* Ru2CoNi2Al3 (space group R3m), +3% uniaxial strain along [1-100], other dimensions held: DFT (PBEsol) net magnetic moment μ 0.32 μB/atom
* TaVZr2Se8 (space group P-1): hybrid DFT (HSE06) net magnetic moment μ 0.17 μB/atom
* TiAg5 (space group P4/mmm): WC net magnetic moment μ 0.19 μB/atom
* Fe3PtPdNi7 (space group Pmmm): DFT (PBEsol) net magnetic moment μ 1.13 μB/atom
* Co8Ag (space group I4/mmm): DFT (PBEsol) net magnetic moment μ 1.50 μB/atom
* PtPd2Ni6 (space group C2/m): DFT (r2SCAN) net magnetic moment μ 0.67 μB/atom
* MgMn3Se2Te2 (space group P3m1): PBEsol+SOC net magnetic moment μ 1.87 μB/atom
* La2FeRhO6 (space group R-3): DFT (PBEsol) net magnetic moment μ 0.50 μB/atom
* WCo2Rh (space group I4/mmm), under 5 GPa pressure: LAK net magnetic moment μ 0.00 μB/atom
* NpCu4Al8 (space group I4/mmm), (001)-plane biaxial strain: +3%: DFT (PBEsol) net magnetic moment μ 0.33 μB/atom
* C15 ZrFe2 (space group Fd-3m), (001)-plane biaxial strain: -0.5%: DFT (r2SCAN) net magnetic moment μ 1.11 μB/atom; vs experiment: unstrained ZrFe2 (C15, Fd-3m): saturation moment per atom 1.07 μB
* vanadium dioxide(R), spin-parallel state: LDA (VWN) net magnetic moment μ 0.30 μB/atom
* VAu2 (space group Cmcm), -1.5% uniaxial strain along [100]: hybrid DFT (HSE06) (remark: doubtful) net magnetic moment μ 0.00 μB/atom
* MnFeCo3PtNi2 (space group P2/m): PBEsol+SOC net magnetic moment μ 1.45 μB/atom
* D03 triiron aluminide: DFT-LDA net magnetic moment μ 1.27 μB/atom; vs experiment: saturation moment per atom 1.3 μB
* YCuCoGe2 (space group I-4m2): DFT (PBEsol) net magnetic moment μ 0.12 μB/atom
* Sr2CrTaO6 (space group I4/m): TASK (remark: not the ground state) net magnetic moment μ 0.30 μB/atom
* RuCu4Ni4 (space group I4/mmm): r²SCAN+rVV10 net magnetic moment μ 0.49 μB/atom
* RuMn2Al3 (space group P4/mmm): DFT-LDA net magnetic moment μ 0.68 μB/atom
* Mn4FePtNi4 (space group P4mm), +0.8% biaxial strain in the (001) plane: DFT (PBEsol) net magnetic moment μ 1.93 μB/atom
* IrCr2SbO8 (space group Cmmm), +1.5% uniaxial deformation along [001]: DFT (r2SCAN) (remark: doubtful) net magnetic moment μ 0.33 μB/atom
* RbK2Co3F9 (space group P1): PBE+U net magnetic moment μ 0.40 μB/atom
* CrIn (space group Fd-3m): WC net magnetic moment μ 0.00 μB/atom
* MoMn3Pd12 (space group P4/mmm): DFT (PBEsol) net magnetic moment μ 0.85 μB/atom